Within rVV10, CuC2N3 (Cmcm) is found to have a formation energy of 0.2 eV/atom.

Ag2B (P63/mmc) was studied in SevenNet-0 (machine-learned potential), where its formation energy equals 0.8 eV/atom.

Within HSE, CuGeSiP3 (Cm) is found to have a formation energy of -0.2 eV/atom.

Within r²SCAN, Hf4IrAu (P4/mmm) is found to have a formation energy of -0.6 eV/atom.

Au2CuZn4 (R-3m) was studied in LDA (remark: doubtful: it includes the strain energy of another functional's geometry), where its formation energy equals -0.1 eV/atom.

CuAg4 (I4/mmm) was studied in optB88-vdW, where its formation energy equals 0.0 eV/atom.

Within N12, Ti2SiGe (P2/m) is found to have a formation energy of -0.7 eV/atom.

Ni8PdCo3 (C2/m) was studied in GGA-PBEsol, where its formation energy equals 0.0 eV/atom.